r²SCAN+rVV10 run on KInSe (P63mc) finished: mean atomic volume = 32.6 Å3/atom
r²SCAN+rVV10 run on rhombohedral La3AsTe3 (R3c, No. 161) finished: mean atomic volume = 30.9 Å3/atom
r²SCAN+rVV10 run on monoclinic Sb3AsTe6 (P2_1/m, No. 11) finished: mean atomic volume = 33.6 Å3/atom
r²SCAN+U run on triclinic V3Ca5O13 (P-1, No. 2) finished: mean atomic volume = 13.6 Å3/atom
DFT-r2SCAN run on monoclinic Pt8CdBa15O24 (Pm, No. 6) finished: mean atomic volume = 17.4 Å3/atom
DFT-r2SCAN run on trigonal Co3BaN2 (P-3m1, No. 164) finished: mean atomic volume = 17.8 Å3/atom
HSE06+D3 run on monoclinic B3AsP2 (Cc, No. 9) finished: mean atomic volume = 11.9 Å3/atom
r²SCAN+rVV10 run on Ba2NdN2 (P-3m1) finished: mean atomic volume = 26.2 Å3/atom